Simulation summary

Calculations on PtCu2Al3 (space group #123) with r2SCAN yield a heat of formation of -0.48 eV per atom. Calculations on Mn2Co3Pt2Ni (space group #119) with r2SCAN (remark: doubtful) yield a heat of formation of -0.24 eV per atom. Calculations on MgSiB4 (space group Cmmm) with MACE-MPA-0 (machine-learned potential) yield a heat of formation of 0.11 eV per atom. With HSE06, we obtain for B5P2BiSb2 (space group #160) (remark: doubtful: it includes the strain energy of another functional's geometry) a heat of formation of 0.28 eV per atom. With r2SCAN+rVV10, we obtain for Sc2GeAt2 (space group #166) (remark: doubtful: it includes the strain energy of another functional's geometry) a heat of formation of -1.25 eV per atom. Calculations on diantimony tritelluride (space group #167) with LDA (remark: doubtful: it includes the strain energy of another functional's geometry) yield a heat of formation of 0.04 eV per atom. Experimentally, Sb2Te3 (rhombohedral, R-3m) has a formation enthalpy of -56.5 kJ/mol (298 K). With r2SCAN, we obtain for Ta6S (space group #2) a heat of formation of -0.32 eV per atom. With PET-OMat-S (machine-learned potential), we obtain for V2CSb (space group #194) a heat of formation of -0.33 eV per atom. With HSE06, we obtain for Nb5Ag3 (space group #35) a heat of formation of 0.13 eV per atom. With RPA@r2SCAN, we obtain for yttrium selenide fluoride (space group #12) a heat of formation of -3.09 eV per atom. Calculations on Cd5Al2 (space group #15) with WC (remark: doubtful: it includes the strain energy of another functional's geometry) yield a heat of formation of 0.07 eV per atom. Calculations on LaPtAs (space group I41md) with PBEsol yield a heat of formation of -1.28 eV per atom. With r2SCAN, we obtain for MgCd2Ni2O5 (space group #8) a heat of formation of -1.34 eV per atom. With r2SCAN, we obtain for Ru6CoAu (space group #200) a heat of formation of 0.54 eV per atom. Calculations on As3Cl14Br (space group I4/m) with HSE06 yield a heat of formation of -0.45 eV per atom. Calculations on Mn2FeGaN (space group #123) with rMS-RPBEl yield a heat of formation of -0.18 eV per atom. Calculations on SrCaSnO4 (space group #63) with MACE-MPA-0 (machine-learned potential) yield a heat of formation of -2.50 eV per atom. With MS0, we obtain for CsRbAg6Se4 (space group #8) (remark: doubtful: it includes the strain energy of another functional's geometry) a heat of formation of -0.44 eV per atom. Calculations on cobalt phosphosulphide (space group #14) with r2SCAN yield a heat of formation of -0.63 eV per atom. Calculations on FeMnCo2Pt8 (space group P-31m) with MACE-MPA-0 (machine-learned potential) yield a heat of formation of -0.14 eV per atom. Calculations on Li3UO4 (space group #139) with SevenNet-0 (machine-learned potential) yield a heat of formation of -2.63 eV per atom. With HSE06, we obtain for Al5As4Bi (space group #82) a heat of formation of -0.49 eV per atom. With PBEsol, we obtain for La5P4Sb (space group #166) a heat of formation of -1.49 eV per atom. With PBEsol, we obtain for CaLi (space group Pm-3m) a heat of formation of 0.01 eV per atom.